We ran DFT (r2SCAN) on FeCo4Al (C2/m) and found that its mean atoms-in-molecules (AIM) basin volume for Fe is 10.9 Å³, its mean atoms-in-molecules (AIM) basin volume for Co is 12.9 Å³ and its mean atoms-in-molecules (AIM) basin volume for Al is 5.9 Å³. When Hf4CTe5 (C2/m) is calculated with DFT (r2SCAN), the absorptive part of the interband relative permittivity at 3 eV is 9.0 and the absorptive part of the interband relative permittivity at 5 eV is 9.8. When Y4Rh2IrGa (P4/mmm) is calculated with DFT (r2SCAN), the stiffness coefficient c11 is 158 GPa, the stiffness coefficient c12 is 77.9 GPa, the stiffness coefficient c13 is 86.1 GPa, the stiffness coefficient c33 is 146 GPa, the stiffness coefficient c44 is 42.8 GPa and the stiffness coefficient c66 is 26.8 GPa. When NaInGeS4 (Cmcm) is calculated with r2SCAN+rVV10, the heat of formation is -0.78 eV/atom. We ran DFT (r2SCAN) on Sc2FeSnC (P4/mmm) and found that its optical absorption per unit volume of a small spherical particle in water between 400 and 700 nm is 14 μm²/μm³ and its optical absorption per unit volume of a small spherical particle in water between 700 and 1350 nm is 6.5 μm²/μm³. When GaAlP2 (P-4m2) is calculated with DFT (r2SCAN), the mh* (ab plane) is 0.50 m0 and the hole effective mass along the c axis is 0.53 m0. When C5H9Cl5MoNO2 (P2_1) is calculated with r2SCAN+rVV10, the mean atoms-in-molecules (AIM) basin volume for N is 10.4 Å³, the mean atoms-in-molecules (AIM) basin volume for H is 5.3 Å³, the mean atoms-in-molecules (AIM) basin volume for Mo is 11.9 Å³, the mean atoms-in-molecules (AIM) basin volume for C is 7.7 Å³, the mean atoms-in-molecules (AIM) basin volume for O is 17.4 Å³ and the mean atoms-in-molecules (AIM) basin volume for Cl is 30.2 Å³. When Sc4GeSe3 (Cmmm) is calculated with DFT (r2SCAN) (remark: metallic, and in good metals electrons carry most of the heat), the Pugh's ratio B/G is 1.53, the longitudinal wave speed cL is 5.64 km/s, the sound velocity vT (shear mode) is 3.34 km/s, the mean acoustic wave velocity is 3.70 km/s, the T_Debye is 401 K and the amorphous limit of the lattice thermal conductivity is 0.91 W/m·K. We ran GW (G0W0@HSE06) on rhombohedral Sb2Te3 and found that its calculated minimum vertical gap between the valence and conduction bands is 0.50 eV, its quasiparticle weight at the valence band maximum is 0.77 and its renormalisation factor Z at the conduction-band minimum is 0.78. We ran hybrid DFT (HSE06) on TlAcFe2O6 (Imm2) and found that its calculated electronic band gap is 1.72 eV. We ran DFT (r2SCAN) on C14 LuTc2 and found that its mean atoms-in-molecules (AIM) basin volume for Lu is 14.0 Å³ and its mean atoms-in-molecules (AIM) basin volume for Tc is 19.4 Å³. When BaCa2MgRh (P4/mmm) is calculated with DFT (r2SCAN), the plasma frequency is 3.34 eV, the rms electron group velocity at EF is 4.35 ×10⁵ m/s, the λ × ρ0 is 20.5 ×10⁻¹⁶ Ω m², the smallest intraband plasma frequency is 2.94 eV, the ωp,max is 4.01 eV and the ρ0λ along the best axis is 13.8 ×10⁻¹⁶ Ω m². We ran DFT (r2SCAN) on Mg3PdGa3 (C2/m) and found that its stiffness coefficient c46 is 3.0 GPa. When BaLaCu2Sb2 (P-3m1) is calculated with r2SCAN+rVV10, the electric field gradient Vzz at Sb is -6.94 ×10²¹ V/m², the Sb-site field-gradient asymmetry parameter is 0.00, the magnitude of the Sb quadrupole coupling constant is 91.2 MHz and the highest Sb NQR frequency is 27.3 MHz. When Sr2Au3Ga4Al (P-4m2) is calculated with DFT (r2SCAN), the spectral reflectance R(λ) at 450 nm is 52 %, the spectral reflectance R(λ) at 550 nm is 63 %, the spectral reflectance R(λ) at 633 nm is 59 % and the spectral reflectance R(λ) at 650 nm is 59 %. We ran r2SCAN+U on Fe10OF19 (Amm2) and found that its electron effective mass for density of states calculations is 17 m0, its electron effective density of states (Nc) at room temperature is 1.8e+21 cm^-3, its CB1–CB2 separation within the CBM spin channel is 0.13 eV, its separation between the spin-up and spin-down conduction band minima is 1.49 eV, its hole density-of-states effective mass is 14 m0 and its NV (300 K) is 1.4e+21 cm^-3. When ScAgZn4 (P6/mmm) is calculated with DFT (r2SCAN), the CIE L* is 78, the CIE 1976 a* coordinate is 4, the yellowness (b*) is 2 and the CIE 1976 a,b chroma is 5. We ran DFT (r2SCAN) on La2Pt15Ag2 (R-3m) and found that its heat of formation is -0.52 eV/atom. We ran DFT (r2SCAN) on Sr2AgCuSe2F2 (P-4m2) and found that its electric field gradient Vzz at Ag is -1.12 ×10²¹ V/m², its Ag-site field-gradient asymmetry parameter is 0.00, its electric field gradient Vzz at Sr is 2.06 ×10²¹ V/m², its Sr-site field-gradient asymmetry parameter is 0.03, its magnitude of the Sr quadrupole coupling constant is 15.2 MHz and its highest Sr NQR frequency is 2.54 MHz. We ran DFT (r2SCAN) on Zr2Rh6B (Fm-3m) and found that its electric field gradient Vzz at Zr is 0.00 ×10²¹ V/m², its electric field gradient Vzz at Rh is -3.10 ×10²¹ V/m², its Rh-site field-gradient asymmetry parameter is 0.00 and its electric field gradient Vzz at B is 0.00 ×10²¹ V/m². When Cu2ZnSi (R-3m) is calculated with DFT (r2SCAN) (remark: metallic, and in good metals electrons carry most of the heat), the Pugh's ratio B/G is 3.22, the longitudinal wave speed cL is 5.05 km/s, the sound velocity vT (shear mode) is 2.37 km/s, the mean acoustic wave velocity is 2.67 km/s, the T_Debye is 343 K and the amorphous limit of the lattice thermal conductivity is 1.0 W/m·K. We ran DFT (r2SCAN) on FeNiZn (I4mm) and found that its atomic volume is 11.8 A^3/atom. When CrVAsO6 (P42nm) is calculated with hybrid DFT (HSE06), the calculated electronic band gap is 2.55 eV. We ran r2SCAN+rVV10 on C20H11Br2NO2 (P-1) and found that its electron effective mass at 8° from the b axis is 3.0 m0 and its effective mass of conduction electrons along a direction inclined 8° to the reciprocal lattice vector a* is 9.9 m0.